Computed values

| crystal | space group | functional | result |
|---|---|---|---|
| Ba2YNbO6 | Fm-3m | r2SCAN+SOC | VB spin splitting 0.00 meV; valence-band spin-splitting coefficient α 0.00 eV Å; conduction-band spin-orbit splitting ΔSO 0.069 eV; conduction-band spin splitting 0.00 meV; spin-splitting coefficient α for conduction electrons 0.00 eV Å |
| Ca4AsI5 | C2/m, no. 12 | r2SCAN+SOC | VB spin splitting 0.00 meV; valence-band spin-splitting coefficient α 0.00 eV Å; conduction-band spin splitting 0.00 meV; spin-splitting coefficient α for conduction electrons 0.00 eV Å |
| C8H14I2N2 | Cmce, no. 64 | r2SCAN+SOC | VB spin splitting 0.00 meV; valence-band spin-splitting coefficient α 0.00 eV Å; conduction-band spin splitting 0.00 meV; spin-splitting coefficient α for conduction electrons 0.00 eV Å |
| β-K2SO4-type cesium selenate | - | r2SCAN+SOC | VB spin splitting 0.00 meV; valence-band spin-splitting coefficient α 0.00 eV Å; conduction-band spin splitting 0.00 meV; spin-splitting coefficient α for conduction electrons 0.00 eV Å |
| CuAsO4 | C2/m | r2SCAN+SOC | VB spin splitting 0.00 meV; valence-band spin-splitting coefficient α 0.00 eV Å; conduction-band spin splitting 0.00 meV; spin-splitting coefficient α for conduction electrons 0.00 eV Å |
| Ag2MgSiSe3S | Cm, no. 8 | r2SCAN+SOC | VB spin splitting 8 meV; valence-band spin-splitting coefficient α 0.14 eV Å; conduction-band spin splitting 0.00 meV; spin-splitting coefficient α for conduction electrons 0.07 eV Å |
| C10H14O2 | Cc, no. 9 | r2SCAN+SOC | VB spin splitting 0.00 meV; conduction-band spin splitting 0.00 meV |
| C2H3N3OS | P-1, no. 2 | r2SCAN+SOC | VB spin splitting 0.00 meV; valence-band spin-splitting coefficient α 0.00 eV Å; conduction-band spin splitting 0.00 meV; spin-splitting coefficient α for conduction electrons 0.00 eV Å |
| Li2Ba3V2O7Cl4 | C2/m | r2SCAN+SOC | VB spin splitting 0.00 meV; valence-band spin-splitting coefficient α 0.00 eV Å; conduction-band spin splitting 0.00 meV; spin-splitting coefficient α for conduction electrons 0.00 eV Å |
| Na2OsO5 | Cc | r2SCAN+SOC | VB spin splitting 0.00 meV; conduction-band spin splitting 30 meV |
| C22H17P | P2_1, no. 4 | r2SCAN+SOC | VB spin splitting 0.00 meV; conduction-band spin splitting 0.00 meV |
| zirconia (ZrO2) | Pca2_1, no. 29 | r2SCAN+SOC | VB spin splitting 0.00 meV; conduction-band spin splitting 31 meV |
| LaAl3Br12 | P3_121, no. 152 | r2SCAN+SOC | VB spin splitting 11 meV; valence-band spin-splitting coefficient α 0.10 eV Å; conduction-band spin splitting 0.00 meV |
| AgAl5Te8 | F-43m | r2SCAN+SOC | VB spin splitting 3 meV; conduction-band spin splitting 0.00 meV |
| cadmium telluromolybdate (CdMoTeO6) | P-42_1m, no. 113 | r2SCAN+SOC | VB spin splitting 20 meV; conduction-band spin splitting 31 meV; spin-splitting coefficient α for conduction electrons 0.41 eV Å |
| TlZnInS3 | P21/m | r2SCAN+SOC | VB spin splitting 0.00 meV; valence-band spin-splitting coefficient α 0.00 eV Å; conduction-band spin splitting 0.00 meV; spin-splitting coefficient α for conduction electrons 0.00 eV Å |
| CuHgSCl | Pmma, no. 51 | r2SCAN+SOC | VB spin splitting 0.00 meV; valence-band spin-splitting coefficient α 0.00 eV Å; conduction-band spin splitting 0.00 meV; spin-splitting coefficient α for conduction electrons 0.00 eV Å |
| KLi2AcCl6 | R3, no. 146 | r2SCAN+SOC | VB spin splitting 1 meV; conduction-band spin splitting 5 meV; spin-splitting coefficient α for conduction electrons 0.14 eV Å |
| C15H10N4 | P-1, no. 2 | r2SCAN+SOC | VB spin splitting 0.00 meV; valence-band spin-splitting coefficient α 0.00 eV Å; conduction-band spin splitting 0.00 meV; spin-splitting coefficient α for conduction electrons 0.00 eV Å |
| Na6CdF8 | Fm-3m | r2SCAN+SOC | VB spin splitting 0.00 meV; valence-band spin-splitting coefficient α 0.00 eV Å; conduction-band spin splitting 0.00 meV; spin-splitting coefficient α for conduction electrons 0.00 eV Å |
| C10H16O | P2_1, no. 4 | r2SCAN+SOC | VB spin splitting 0.00 meV; conduction-band spin splitting 0.00 meV |
| lanthanum niobate (LaNbO4) | P2/c, no. 13 | r2SCAN+SOC | VB spin splitting 0.00 meV; valence-band spin-splitting coefficient α 0.00 eV Å; conduction-band spin splitting 0.00 meV; spin-splitting coefficient α for conduction electrons 0.00 eV Å |
| C9H6N6 | P-1, no. 2 | r2SCAN+SOC | VB spin splitting 0.00 meV; valence-band spin-splitting coefficient α 0.00 eV Å; conduction-band spin splitting 0.00 meV; spin-splitting coefficient α for conduction electrons 0.00 eV Å |
| MgCd2(PO4)2 | P-1, no. 2 | r2SCAN+SOC | VB spin splitting 0.00 meV; valence-band spin-splitting coefficient α 0.00 eV Å; conduction-band spin splitting 0.00 meV; spin-splitting coefficient α for conduction electrons 0.00 eV Å |
| K3TaPoSe3 | R3m, no. 160 | r2SCAN+SOC | VB spin splitting 0.00 meV; conduction-band spin splitting 3 meV; spin-splitting coefficient α for conduction electrons 0.08 eV Å |
| low-temperature germanium disulfide | Fdd2, no. 43 | r2SCAN+SOC | VB spin splitting 1 meV; conduction-band spin splitting 9 meV |
| SrNbO2N | Ima2 | r2SCAN+SOC | VB spin splitting 10 meV; conduction-band spin splitting 0.00 meV |
| C14H8I2N4 | P21/c | r2SCAN+SOC | VB spin splitting 0.00 meV; valence-band spin-splitting coefficient α 0.00 eV Å; conduction-band spin splitting 0.00 meV; spin-splitting coefficient α for conduction electrons 0.00 eV Å |
| TlAcSeS | R3m, no. 160 | r2SCAN+SOC | VB spin splitting 0.00 meV; valence-band spin-splitting coefficient α 0.06 eV Å; conduction-band spin splitting 0.00 meV; spin-splitting coefficient α for conduction electrons 0.09 eV Å |
| strontium phosphate (Sr3(PO4)2) | Cmce, no. 64 | r2SCAN+SOC | VB spin splitting 0.00 meV; valence-band spin-splitting coefficient α 0.00 eV Å; conduction-band spin splitting 0.00 meV; spin-splitting coefficient α for conduction electrons 0.00 eV Å |
| C14H9Cu2N5S2 | P-1 | r2SCAN+SOC | VB spin splitting 0.00 meV; valence-band spin-splitting coefficient α 0.00 eV Å; conduction-band spin splitting 0.00 meV; spin-splitting coefficient α for conduction electrons 0.00 eV Å |
| Rb2KAlP2 | Ibam, no. 72 | r2SCAN+SOC | VB spin splitting 0.00 meV; valence-band spin-splitting coefficient α 0.00 eV Å; conduction-band spin splitting 0.00 meV; spin-splitting coefficient α for conduction electrons 0.00 eV Å |